{"compound": "V2N", "space_group": "P-31m", "system": "Al migration by the vacancy mechanism, on V's site, paired with a vacancy of V", "method": "r²SCAN", "remark": "this method missed its lab check", "activation energy of diffusion at a fixed vacancy concentration [eV]": 2.48}
{"compound": "SnS-type SnTe monolayer", "system": "at +4% strain along the zigzag axis with the other axis held, in a form with the polar displacement turned along the zigzag axis, on the polar form's lattice", "method": "LDA", "remark": "not checked against measurements; the polar form is unstable", "energy relative to the polar form [meV per 4-atom cell]": -9.20}
{"compound": "cyclo[CH(SiCl₃)CHCHCHCH] adsorbate on the Si-terminated (101̄2) surface of TaSi₂", "method": "rev-vdW-DF2", "remark": "this method missed its lab check on binding energies", "harmonic free energy of adsorption at 10 Pa (200 °C) [eV]": 0.21, "harmonic free energy of adsorption at 10 Pa (300 °C) [eV]": 0.52, "harmonic free energy of adsorption at 10 Pa (400 °C) [eV]": 0.83}
{"compound": "InGaZnO₄ (R3m) doped with fluorine to 7.7×10²⁰ atoms/cm³ (1.56% of the oxygen sites)", "system": "crystal with Ga and Zn in separate layers, periodic array of neutral dopants, site beside 1 Ga and 3 Zn, at the undoped r2SCAN lattice, site symmetry 3m, no spin-orbit coupling", "method": "LAK on r2SCAN geometries", "remark": "the same calculation in HSE06 missed its lab check; another form is close in energy, and other methods may prefer it", "computed change in the band gap (undoped host with as many electrons in jellium) [eV]": 0.010, "rise of the absorption edge (undoped host with as many electrons in jellium) [eV]": 0.990, "optical effective mass (undoped host with as many electrons in jellium) [m_e]": 0.393, "unscreened plasma energy (undoped host with as many electrons in jellium) [eV]": 1.64}
{"compound": "slab model of the orthorhombic Pca21 Hf₀.₅Zr₀.₅O₂ (100) surface (free-standing, 6 cation layers)", "system": "polar axis: c, ordering: alternate Hf and Zr planes, adsorbate loading per face: 4 H₂O per 26 Å²", "method": "r2SCAN+rVV10", "remark": "not checked against measurements", "energy relative to the bulk monoclinic (P21/c) phase and free H2O at 0 K [meV per cation]": -248.0, "energy of the crystal that it was cut from relative to the bulk monoclinic (P21/c) phase [meV per cation]": 38.7}
{"compound": "the reaction HCOOH* → HCO* + OH* on Ru(0001) precovered with 1.3 (EtCp) per nm²", "system": "1.59 nm² cell", "method": "RPBE//rev-vdW-DF2", "remark": "any barrier to entering the layer is left out", "energy of the transition state relative to the gas-phase reactant [eV]": 0.47}
{"compound": "ZrO₂:Sn (Pca2₁, Sn on 6.25% of cation sites)", "system": "zero external stress, one Zr₃₀Sn₂O₆₄ SQS supercell, one domain, index 1 for the long axis and 3 for the polar axis, pointing along P relative to fluorite", "method": "LDA", "remark": "not checked against measurements", "piezoelectric constant e33 [C/m²]": -1.97, "piezoelectric constant e31 [C/m²]": -1.62, "piezoelectric constant e32 [C/m²]": -1.83, "piezoelectric constant e15 [C/m²]": -0.24, "piezoelectric constant e24 [C/m²]": 0.69}
{"compound": "gaseous Rh(NH2)3", "system": "name: triamidorhodium", "method": "ωB97M-V//ωB97X-D3(BJ)", "remark": "not checked against measurements", "vertical ionization energy [eV]": 7.93, "adiabatic ionization energy [eV]": 7.95, "adiabatic electron affinity [eV]": 0.72}
{"compound": "gas-phase reaction GeCl3(NHiPr) → GeCl3 + NHiPr", "method": "ωB97M-V//PBE0-D3(BJ)", "remark": "not checked against measurements", "bond dissociation enthalpy at 298 K [kJ/mol]": 327.1, "Gibbs energy of reaction at 298 K and 1 bar [kJ/mol]": 270, "Gibbs energy of reaction at 500 K and 1 bar [kJ/mol]": 229, "Gibbs energy of reaction at 700 K and 1 bar [kJ/mol]": 188}
{"compound": "MFM capacitor at 0 V (ferroelectric: tetragonal P4mm PbTiO₃ (001), both electrodes: Pt (001))", "system": "17 cation planes thick, ending in PbO, fcc Pt strained to fit the film, abrupt single-domain model, with La in place of all the outermost cations at its top interface, polarized away from the top interface", "method": "RPBE on r2SCAN+rVV10 geometries", "remark": "not checked against measurements; a band edge is near the Fermi level in r2SCAN+rVV10, so carriers may spill into the film", "shift of the top interface's electron barrier from the stoichiometric interface's [eV]": 0.44}
{"compound": "dissociation of adsorbed CH₃N(CH)CH₂CN(CH₃)CH₃ into adsorbed CH₃N(C)CH₂CN(CH₃)CH₃ and H on Ni(111)", "method": "harmonic transition-state theory on r2SCAN+rVV10//rev-vdW-DF2", "remark": "the same calculation in rev-vdW-DF2 missed its lab check on barriers", "log10 of the forward rate constant in s⁻¹ (200 °C)": 10.7, "log10 of the forward rate constant in s⁻¹ (300 °C)": 11.2, "log10 of the forward rate constant in s⁻¹ (400 °C)": 11.6, "log10 of the backward rate constant in s⁻¹ (300 °C, per site at unit coverages)": 6.5}
{"compound": "amorphous SiO2 with 4.1 OH per nm², carrying the product of O-H* + Mo(cht)(CO)3 → O-Mo(CO)3(cht·H)*", "system": "reaction Mo(CO)3(cht·H)* + H2 → Mo(CO)2(cht·H)(H2)* + CO, 1.45 nm² surface unit cell, gas-phase pressure of 10 Pa", "method": "transition-state theory on r2SCAN+rVV10", "remark": "not checked against measurements; from a constrained structure, not a true saddle; one patch of a glass that a learned potential made; the slab has a lower form; with estimated vibrations", "log10 of the net rate per site in s⁻¹, ignoring competing reactions (150 °C)": -12.2, "log10 of the net rate per site in s⁻¹, ignoring competing reactions (250 °C)": -9.4, "log10 of the net rate per site in s⁻¹, ignoring competing reactions (350 °C)": -7.6, "log10 of the net rate per site in s⁻¹, ignoring competing reactions (450 °C)": -6.2}
{"compound": "pair of neutral As and Br atoms in vacuum", "system": "lowest state found, referenced to the free atoms", "method": "scalar-relativistic r2SCAN", "remark": "not checked against measurements", "interaction energy (0.25 Å apart) [eV]": 11672.5, "interaction energy (0.3 Å apart) [eV]": 7523.2, "interaction energy (0.35 Å apart) [eV]": 5025.0, "interaction energy (0.4 Å apart) [eV]": 3514.6, "interaction energy (0.45 Å apart) [eV]": 2508.6, "interaction energy (0.5 Å apart) [eV]": 1832.5}
{"compound": "HCHO* → CH₂* + O* on the Si-terminated Mo₅Si₃(110) surface", "method": "rev-vdW-DF2", "remark": "this method missed its lab check", "activation barrier from the adsorbed reactant [eV]": 1.07, "energy of the transition state relative to the gas-phase reactant [eV]": -0.85}
{"compound": "AlN(0001), with NH2 on three in four of the top Al atoms and NH3 on the rest", "system": "reaction N-H* + MoO2(acac)2 → N-MoO(OH)(acac)2* (MoO2(acac)2 = bis(acetylacetonato)dioxomolybdenum), 1.00 nm² cell, gas at 10 Pa", "method": "transition-state theory on optB88-vdW//r2SCAN+rVV10", "remark": "r2SCAN+rVV10 missed its lab check on sticking probabilities; a higher saddle may lie on the way; crowded by its periodic images; other bonds change too; the polar slab has an unscreened field; with estimated vibrations", "Arrhenius activation energy of the reaction from the adsorbed state (250 °C) [eV]": 1.27, "log10 of the rate constant of the reaction from the adsorbed state in s⁻¹ (250 °C)": -1.2, "log10 of the reverse rate constant in s⁻¹ (250 °C)": 4.7, "log10 of the forward rate per site in s⁻¹, ignoring the reverse reaction (250 °C)": -5.4}
{"compound": "atomic I adsorbed on Al-terminated θ-CuAl2(001) precovered with 10.9 F per nm²", "system": "1.46 nm² cell", "method": "optB88-vdW//rev-vdW-DF2", "remark": "the same calculation in rev-vdW-DF2 missed its lab check on clean surfaces; the surface itself rearranges; the layer has a lower arrangement that the search missed; the search may have missed a lower arrangement of the layer; may include a further rebuilding of the surface", "adsorption energy (negative if bound) [eV]": -3.11, "change in adsorption energy from the clean surface (positive if weaker) [eV]": -0.28}
{"compound": "reaction Rh(MeCp)(chd)* + O* → Rh(chd)* + cyclo[C(CH3)(O)CHCHCHCH]* on Rh(111)", "system": "chd: 1,3-cyclohexadiene", "method": "harmonic transition-state theory on optB88-vdW//rev-vdW-DF2", "remark": "the same calculation in rev-vdW-DF2 missed its lab check on barriers; the path may rise further; only an estimate, as no saddle converged", "log10 of the forward rate constant in s⁻¹ (200 °C, per site at unit coverages)": 9.7, "log10 of the forward rate constant in s⁻¹ (300 °C, per site at unit coverages)": 10.1, "log10 of the forward rate constant in s⁻¹ (400 °C, per site at unit coverages)": 10.4, "log10 of the backward rate constant in s⁻¹ (300 °C, per site at unit coverages)": 0.8}
{"compound": "ML CuInP₂S₆ (CuInP₂S₆ prototype)", "system": "ε_xx = ε_yy = -2%, relaxed from a polar configuration, dipole along +z", "method": "r2SCAN+rVV10", "remark": "not checked against measurements", "shortest In-S distance (In with 6 neighbors) [Å]": 2.56, "longest In-S distance (In with 6 neighbors) [Å]": 2.71, "Cu-S distance (Cu with 3 neighbors) [Å]": 2.19}
{"compound": "sinoite (N₂OSi₂)", "system": "Si-site Zn (Zn_Si), total spin moment of 1 μB in the -1 charge state and 0 μB in the -2 charge state", "method": "r²SCAN", "remark": "such values missed their lab check", "emission width at 0 K (electron capture at charge -1) [eV]": 0.53, "emission width at 0 K (hole capture at charge -2) [eV]": 0.48}
{"compound": "B-doped wurtzite AlN with B on 16.7% of cation sites", "system": "(0001) layer under equibiaxial strain of +3%, one Al₄₀B₈N₄₈ special quasi-random cell, domain-wall-free polarity inversion through the h-BN-like layered structure", "method": "r2SCAN+rVV10", "spontaneous polarization (half the charge switched along c) [μC/cm²]": 132.1, "mean travel of the anions relative to the cations [Å]": 1.084, "effective charge of an anion over its travel [e]": -3.03}
{"compound": "ferroelectric orthorhombic HfO₂", "system": "Hf-site Er (Er_Hf)", "method": "r2SCAN with HSE06 band edges + a polaron self-interaction correction", "remark": "a charge may not be stable; the host's gap may be too narrow; the carriers probably lie mostly on the host's atoms; this method missed its lab check; 4f levels left out", "transition level above valence band (0/-1) [eV]": 0.81, "transition level below conduction band (0/-1) [eV]": 5.28}
{"compound": "amorphous In-Ga-Zn oxide (In:Ga:Zn = 3:1:1)", "system": "In atom (neighbours O at 2.08, 2.12, 2.22 and 2.33 Å; nearest metal Zn at 3.25 Å; 2.24 Å from the defect) with the most spin in its sphere at an O vacancy (charge +1; the missing O was bonded to 4 In; nearest metals In at 2.2 Å, In at 2.2 Å, In at 2.3 Å, In at 2.3 Å and Ga at 3.8 Å)", "method": "r²SCAN", "remark": "not checked against measurements; a learned potential made the glass; it may ionize in a larger cell; this method's Ga and In couplings were 30 to 70% too small in two measured radicals; the isotropic part lacks core polarization; this form is never the stable one in HSE06", "isotropic ¹¹⁵In hyperfine coupling [MHz]": 3862, "principal ¹¹⁵In hyperfine value (smallest in size) [MHz]": 3770, "principal ¹¹⁵In hyperfine value (middle in size) [MHz]": 3774, "principal ¹¹⁵In hyperfine value (largest in size) [MHz]": 4040}
{"compound": "amorphous phase of In-Ga-Zn-O with 1:4:1 cation stoichiometry", "system": "O atom (bonded to 3 Ga; 3.16 Å from the defect) at an O vacancy holding two H (charge 0; as two H on metals; the missing O was bonded to 1 In and 2 Ga; nearest metals Ga at 2.1 Å, Ga at 2.4 Å, In at 2.5 Å, Ga at 2.9 Å and Ga at 3.3 Å)", "method": "LAK on r2SCAN geometries", "remark": "such values missed their lab check; a learned potential made the glass", "quadrupole coupling C_Q of ¹⁷O [MHz]": 4.52}
{"compound": "adsorbate-free anatase TiO₂(101)", "system": "ordered monolayer of the thiol C12H23F3S (R-SH → RS* + H*, R = 12,12,12-trifluorododecyl, H* on a surface anion), surface density 3.88 molecules per nm², 3 in each cell", "method": "r2SCAN+rVV10 on rev-vdW-DF2 geometries", "remark": "this kind of calculation missed its lab check; such changes were mostly too negative; protons moved, so the layer isn't quite the equation's product", "change in work function on coating (the step in the vacuum level, with no band bending) [eV]": 0.29}
{"compound": "diamond (C)", "system": "substitutional Ba dopant (Ba_C)", "method": "r²SCAN", "remark": "the spin is unsure", "unpaired electrons (charge +2)": 2, "unpaired electrons (charge +1)": 1, "unpaired electrons (charge 0)": 0.0, "unpaired electrons (charge -1)": 1, "unpaired electrons (charge -2)": 0.0, "local moment on the Ba atom (charge +2, in its PAW sphere) [μB]": 0.17}
{"compound": "SiCl(CH₃)₃(ads) → SiCl(CH₃)₂(ads) + CH₃(ads) on Co(0001)", "method": "RPBE//rev-vdW-DF2", "remark": "not checked against measurements", "reaction energy (each species adsorbed separately) [eV]": 0.12}
{"compound": "the reaction Co(tmeda)Cl2(g) + 2 SiH3CH3(g) → CoSi2(s) + tmeda(g) + C2H4(g) + 3 H2(g) + 2 HCl(g)", "system": "tmeda: tetramethylethylenediamine", "method": "optB88-vdW//rev-vdW-DF2", "remark": "this method missed its lab check, putting depositions too far uphill", "electronic reaction energy [eV]": 1.25, "reaction free energy with each gas at 1 bar (200 °C) [eV]": -1.29, "reaction free energy with each gas at 1 bar (300 °C) [eV]": -1.74, "reaction free energy with each gas at 1 bar (400 °C) [eV]": -2.19}
{"compound": "one added water molecule (whole or as two hydroxyls) in amorphous Ga-Zn oxide (Ga:Zn = 1:2)", "system": "at a site beside a void where it rests at charge 0 as two hydroxyls, with O bonded to Ga at 1.87 Å, Zn at 1.98 Å, and O bonded to Zn at 1.95 Å, Zn at 2.03 Å, Zn at 2.05 Å, Fermi level at the conduction band minimum, against water vapour", "method": "DD-PBE0", "remark": "a learned potential made the glass; not checked against measurements, and a related check on crystals missed; without dispersion; one site in one model; includes a lasting rearrangement of the glass", "formation energy (charge 0) [eV]": -1.81}
{"compound": "SrTiO₃(001) (tetragonal phase, TiO₂ termination, no adsorbates)", "system": "etch step *TiF2 + HF(g) → *TiF2-F + H (on 1 O) (HF splitting its H-F bond; once the site has reacted with 2 HF), simulation cell with a 1.21 nm² cross-section parallel to the surface", "method": "RPBE//r2SCAN+rVV10", "remark": "not checked against measurements; a barrierless path may exist; a lower path may exist; the reference surface relaxed to a lower form", "activation barrier (from an intermediate) [eV]": 0.31, "transition-state energy (relative to the separated reactants) [eV]": 0.02}
{"compound": "amorphous In-Ga-Zn oxide (In:Ga:Zn = 3:1:2)", "system": "O atom (bonded to 2 In and 2 Zn at 1.94 to 2.16 Å), defect-free, quenched sample 5", "method": "r2SCAN with semicore states", "remark": "such values missed their lab check; a learned potential made the glass", "quadrupole coupling C_Q of ¹⁷O [MHz]": -1.80}
{"compound": "nitrogen adatom layer on the aluminum-terminated NiAl(100) surface", "system": "1.0 nm² of surface per periodic cell", "method": "r2SCAN+rVV10//rev-vdW-DF2", "remark": "not checked against measurements", "mean formation energy per adsorbate (1.0 per nm², against N2(g)) [eV]": -1.66, "mean formation energy per adsorbate (4.0 per nm², against N2(g)) [eV]": -1.72}
{"compound": "pair of neutral Li and Be atoms in vacuum", "system": "lowest unrestricted SCF solution located", "method": "scalar-relativistic r2SCAN", "net number of unpaired spins (1.2 Å apart)": 3, "net number of unpaired spins (1.3 Å apart)": 1, "net number of unpaired spins (1.4 Å apart)": 1, "net number of unpaired spins (1.5 Å apart)": 1, "net number of unpaired spins (1.6 Å apart)": 1, "net number of unpaired spins (1.8 Å apart)": 1}